| Compound | Space group | Case | Theory | Remark | Result |
|---|---|---|---|---|---|
| Al₃Ti | I4/mmm | unsupported (112) film with a thickness of 1.37 nm, made, D0₂₂ (tI8) phase, 6-atomic-layer film, temperature 300 K, current flowing along [111̄] | PBEsol on rescaled r2SCAN geometries | not checked against measurements; functionals differ widely on its moments | G_ball/W 6.96 G₀/nm; Sharvin conductance per unit area 0.394 ×10¹⁵ S/m²; conductance per unit cross section relative to bulk in the ballistic limit 0.766; (σ/τ)/(σ/τ)_bulk at equal constant τ 0.465 |
| NiSi | Pnma | unsupported (100) film with a thickness of 1.28 nm, made, atomic layers: 20, termination: Si on Ni (both surfaces), as-cut outer layer spacing: 0.87 Å, adsorbate: O (ordered, top surface), coverage: 5.4 atoms/nm², temperature: 300 K, current direction: [001] | RPBE on rescaled r2SCAN geometries | not checked against measurements | G_ball/W 5.28 G₀/nm; Sharvin conductance per unit area 0.315 ×10¹⁵ S/m²; conductance per unit cross section relative to bulk in the ballistic limit 0.643; (σ/τ)/(σ/τ)_bulk at equal constant τ 0.340; ballistic conductance normalized to the clean-film value in the same crystallographic direction 0.861 |
| OsAl | Pm3̄m | unsupported (110) film with a thickness of 0.64 nm, made, number of atomic layers: 3, T: 300 K, transport axis: [11̄0] | PBEsol + non-self-consistent spin-orbit coupling on rescaled r2SCAN geometries | not checked against measurements | G_ball/W 7.56 G₀/nm; Sharvin conductance per unit area 0.922 ×10¹⁵ S/m²; conductance per unit cross section relative to bulk in the ballistic limit 0.737; (σ/τ)/(σ/τ)_bulk at equal constant τ 0.520 |
| Ta₂N | P3̄m1 | unsupported (011̄1) film with a thickness of 1.87 nm, made, 24-atomic-layer slab, both surfaces Ta-terminated, unrelaxed spacing of 0.18 Å to the subsurface N layer, T = 300 K, transport along [112̄3̄] | RPBE on rescaled r2SCAN geometries | not checked against measurements | width-normalised ballistic conductance for a chemical potential shift of -0.2 eV 10.5 G₀/nm; width-normalised ballistic conductance for a chemical potential shift of -0.1 eV 12.0 G₀/nm; width-normalised ballistic conductance for a chemical potential shift of +0.1 eV 15.3 G₀/nm; width-normalised ballistic conductance for a chemical potential shift of +0.2 eV 16.0 G₀/nm |
| Pt₂Si | I4/mmm | unsupported (112) film with a thickness of 0.61 nm, made, number of atomic layers: 3, T: 300 K, transport axis: [11̄0] | RPBE on rescaled r2SCAN geometries | not checked against measurements | width-normalised ballistic conductance for a chemical potential shift of -0.2 eV 2.59 G₀/nm; width-normalised ballistic conductance for a chemical potential shift of -0.1 eV 2.57 G₀/nm; width-normalised ballistic conductance for a chemical potential shift of +0.1 eV 2.62 G₀/nm; width-normalised ballistic conductance for a chemical potential shift of +0.2 eV 3.06 G₀/nm |
| CuAl₂ | I4/mcm | unsupported (101) film with a thickness of 0.75 nm, made, atomic layers: 12, termination: Al on Cu (both surfaces), as-cut outer layer spacing: 0.34 Å, adsorbate: N (ordered, top surface), coverage: 4.3 atoms/nm², temperature: 300 K, current direction: [11̄1̄] | RPBE on rescaled r2SCAN geometries | not checked against measurements; partly reconstructed from the ideal cut | width-normalised ballistic conductance for a chemical potential shift of -0.2 eV 5.40 G₀/nm; width-normalised ballistic conductance for a chemical potential shift of -0.1 eV 4.70 G₀/nm; width-normalised ballistic conductance for a chemical potential shift of +0.1 eV 4.37 G₀/nm; width-normalised ballistic conductance for a chemical potential shift of +0.2 eV 4.32 G₀/nm |
| Nb₃Al | Pm3̄n | unsupported (111) film with a thickness of 1.09 nm, made, 15-atomic-layer slab, Al termination on both surfaces, 300 K, current ∥ [12̄1] | RPBE on rescaled r2SCAN geometries | not checked against measurements | G_ball/W 3.23 G₀/nm; Sharvin conductance per unit area 0.228 ×10¹⁵ S/m²; conductance per unit cross section relative to bulk in the ballistic limit 0.228; (σ/τ)/(σ/τ)_bulk at equal constant τ 0.110 |
| AuAl₂ | Fm3̄m | unsupported (110) film with a thickness of 1.06 nm, made, number of atomic layers: 5, T: 300 K, transport axis: [11̄0] | DFT-r2SCAN | not checked against measurements | G_ball/W 9.31 G₀/nm; Sharvin conductance per unit area 0.680 ×10¹⁵ S/m²; conductance per unit cross section relative to bulk in the ballistic limit 0.954; (σ/τ)/(σ/τ)_bulk at equal constant τ 0.745 |
| TaC | Fm-3m | free-standing 0.89 nm thick (100) film, 4 atomic layers, 300 K, current along [011] | RPBE on rescaled r2SCAN geometries | not checked against measurements | width-normalised ballistic conductance for a chemical potential shift of -0.2 eV 11.0 G₀/nm; width-normalised ballistic conductance for a chemical potential shift of -0.1 eV 11.3 G₀/nm; width-normalised ballistic conductance for a chemical potential shift of +0.1 eV 11.8 G₀/nm; width-normalised ballistic conductance for a chemical potential shift of +0.2 eV 12.0 G₀/nm |
| Al₃Ir | P6₃/mmc | unsupported (0001) film with a thickness of 3.1 nm, made, 24-atomic-layer slab, Al-terminated on both sides, unrelaxed spacing of 1.32 Å to the subsurface Al/Ir layer, T = 300 K, transport along [11̄00] | DFT-r2SCAN | not checked against measurements; magnetic here, unlike the bulk, perhaps spuriously | width-normalised ballistic conductance for a chemical potential shift of -0.2 eV 11.1 G₀/nm; width-normalised ballistic conductance for a chemical potential shift of -0.1 eV 11.3 G₀/nm; width-normalised ballistic conductance for a chemical potential shift of +0.1 eV 11.1 G₀/nm; width-normalised ballistic conductance for a chemical potential shift of +0.2 eV 11.0 G₀/nm |
| W | Im3̄m | unsupported (110) film with a thickness of 0.67 nm, made, 3 layers of atoms, upper face decorated with ordered oxygen adatoms (7 nm⁻²), J ∥ [001], T = 300 K | DFT-r2SCAN | not checked against measurements | G_ball/W 6.95 G₀/nm; Sharvin conductance per unit area 0.800 ×10¹⁵ S/m²; conductance per unit cross section relative to bulk in the ballistic limit 0.913; (σ/τ)/(σ/τ)_bulk at equal constant τ 0.568; ballistic conductance normalized to the clean-film value in the same crystallographic direction 0.631 |
| TiSi₂ | Fddd | unsupported (111) film with a thickness of 1.24 nm, made, a < b < c setting, 20 atomic layers, Si-terminated on both faces with the cut 0.28 Å above the next Si layer, ordered F adlayer of 4.4 atoms/nm² on the top face, 300 K, current along [11̄0] | RPBE on rescaled r2SCAN geometries | not checked against measurements | width-normalised ballistic conductance for a chemical potential shift of -0.2 eV 7.00 G₀/nm; width-normalised ballistic conductance for a chemical potential shift of -0.1 eV 6.97 G₀/nm; width-normalised ballistic conductance for a chemical potential shift of +0.1 eV 6.21 G₀/nm; width-normalised ballistic conductance for a chemical potential shift of +0.2 eV 5.74 G₀/nm |
| Ti | P63/mmc | free-standing 0.7 nm thick (0001) film, 3 atomic layers, 300 K, current along [1-100] | RPBE on rescaled r2SCAN geometries | not checked against measurements; functionals differ widely on its moments | G_ball/W 9.28 G₀/nm; Sharvin conductance per unit area 1.02 ×10¹⁵ S/m²; conductance per unit cross section relative to bulk in the ballistic limit 1.70; (σ/τ)/(σ/τ)_bulk at equal constant τ 1.43; ratio of majority-spin to total ballistic conductance 53 % |
| Os₂Al₃ | I4/mmm | unsupported (001) film with a thickness of 1.42 nm, made, 10-atomic-layer slab, both surfaces Al-terminated, unrelaxed spacing of 1.26 Å to the subsurface Os layer, T = 300 K, transport along [010] | PBEsol on rescaled r2SCAN geometries | not checked against measurements | width-normalised ballistic conductance for a chemical potential shift of -0.2 eV 12.8 G₀/nm; width-normalised ballistic conductance for a chemical potential shift of -0.1 eV 10.5 G₀/nm; width-normalised ballistic conductance for a chemical potential shift of +0.1 eV 8.65 G₀/nm; width-normalised ballistic conductance for a chemical potential shift of +0.2 eV 7.98 G₀/nm |
| Pt | Fm3̄m | unsupported (111) film with a thickness of 1.13 nm, made, 5 layers of atoms, upper face decorated with ordered hydrogen adatoms (7.5 nm⁻²), J ∥ [12̄1], T = 300 K | DFT-PBEsol | not checked against measurements | G_ball/W 25.2 G₀/nm; Sharvin conductance per unit area 1.73 ×10¹⁵ S/m²; conductance per unit cross section relative to bulk in the ballistic limit 0.798; (σ/τ)/(σ/τ)_bulk at equal constant τ 0.560; ballistic conductance normalized to the clean-film value in the same crystallographic direction 0.920 |
| HfN | Fm-3m | free-standing 1.69 nm thick (111) film, 13 atomic layers, both faces Hf-terminated, 300 K, current along [10-1] | PBEsol on rescaled r2SCAN geometries | not checked against measurements; functionals differ widely on its moments | G_ball/W 18.0 G₀/nm; Sharvin conductance per unit area 0.828 ×10¹⁵ S/m²; conductance per unit cross section relative to bulk in the ballistic limit 0.708; (σ/τ)/(σ/τ)_bulk at equal constant τ 0.330 |
| PtAl2 | Fm-3m | free-standing 0.63 nm thick (110) film, 3 atomic layers, 300 K, current along [1-10] | DFT-r2SCAN | not checked against measurements | G_ball/W 5.79 G₀/nm; Sharvin conductance per unit area 0.716 ×10¹⁵ S/m²; conductance per unit cross section relative to bulk in the ballistic limit 0.805; (σ/τ)/(σ/τ)_bulk at equal constant τ 0.562 |
| Pt₂Al₃ | P3̄m1 | unsupported (101̄0) film with a thickness of 1.9 nm, made, 16-atomic-layer slab, Al termination on both surfaces, 300 K, current ∥ [0001] | DFT-r2SCAN | not checked against measurements | width-normalised ballistic conductance for a chemical potential shift of -0.2 eV 7.28 G₀/nm; width-normalised ballistic conductance for a chemical potential shift of -0.1 eV 6.56 G₀/nm; width-normalised ballistic conductance for a chemical potential shift of +0.1 eV 5.74 G₀/nm; width-normalised ballistic conductance for a chemical potential shift of +0.2 eV 5.61 G₀/nm |
| Ni | Fm3̄m | unsupported (110) film with a thickness of 0.49 nm, made, number of atomic layers: 4, T: 300 K, transport axis: [001] | RPBE on rescaled PBEsol geometries | not checked against measurements | G_ball/W 8.09 G₀/nm; Sharvin conductance per unit area 1.25 ×10¹⁵ S/m²; conductance per unit cross section relative to bulk in the ballistic limit 0.707; (σ/τ)/(σ/τ)_bulk at equal constant τ 0.704; ratio of majority-spin to total ballistic conductance 36 % |
| Ta₂Si | I4/mcm | unsupported (110) film with a thickness of 0.29 nm, made, 3-atomic-layer slab, both surfaces Ta-terminated, unrelaxed spacing of 0.75 Å to the subsurface Si layer, T = 300 K, transport along [11̄1̄] | DFT-r2SCAN | not checked against measurements; the relaxation wasn't fully converged; magnetic here, unlike the bulk, perhaps spuriously; functionals differ widely on its moments | G_ball/W 3.50 G₀/nm; Sharvin conductance per unit area 0.931 ×10¹⁵ S/m²; conductance per unit cross section relative to bulk in the ballistic limit 2.04; (σ/τ)/(σ/τ)_bulk at equal constant τ 2.42; ratio of majority-spin to total ballistic conductance 30 % |
| Cu | Fm3̄m | unsupported (111) film with a thickness of 1.24 nm, made, 6 layers of atoms, upper face decorated with ordered chlorine adatoms (9 nm⁻²), J ∥ [101̄], T = 300 K | RPBE on rescaled r2SCAN geometries | not checked against measurements; the adsorbed atoms are so close that they probably repel and overlap | G_ball/W 15.4 G₀/nm; Sharvin conductance per unit area 0.940 ×10¹⁵ S/m²; conductance per unit cross section relative to bulk in the ballistic limit 0.840; (σ/τ)/(σ/τ)_bulk at equal constant τ 0.652; ballistic conductance normalized to the clean-film value in the same crystallographic direction 0.823 |
| Al₂Sc | Fd3̄m | unsupported (100) film with a thickness of 1.07 nm, made, 11-layer slab, both surfaces Al-terminated, T = 300 K, transport along the lower-conductance in-plane <110> direction | RPBE on rescaled r2SCAN geometries | not checked against measurements | width-normalised ballistic conductance for a chemical potential shift of -0.2 eV 4.75 G₀/nm; width-normalised ballistic conductance for a chemical potential shift of -0.1 eV 5.26 G₀/nm; width-normalised ballistic conductance for a chemical potential shift of +0.1 eV 5.36 G₀/nm; width-normalised ballistic conductance for a chemical potential shift of +0.2 eV 5.80 G₀/nm |
| MoP | P6̄m2 | unsupported (101̄0) film with a thickness of 1.12 nm, made, asymmetric slab of 8 atomic layers, ordered O adlayer of 9.7 atoms/nm² on the P-terminated top surface, T = 300 K, transport along [12̄10] | PBEsol on rescaled r2SCAN geometries | not checked against measurements | G_ball/W 7.38 G₀/nm; Sharvin conductance per unit area 0.514 ×10¹⁵ S/m²; conductance per unit cross section relative to bulk in the ballistic limit 0.819; (σ/τ)/(σ/τ)_bulk at equal constant τ 0.606; ballistic conductance normalized to the clean-film value in the same crystallographic direction 0.909 |
| Ir | Fm3̄m | unsupported (100) film with a thickness of 5.01 nm, made, number of atomic layers: 26, T: 300 K, transport axis: [011] | RPBE on rescaled r2SCAN geometries | not checked against measurements | width-normalised ballistic conductance for a chemical potential shift of -0.2 eV 104 G₀/nm; width-normalised ballistic conductance for a chemical potential shift of -0.1 eV 105 G₀/nm; width-normalised ballistic conductance for a chemical potential shift of +0.1 eV 110 G₀/nm; width-normalised ballistic conductance for a chemical potential shift of +0.2 eV 111 G₀/nm |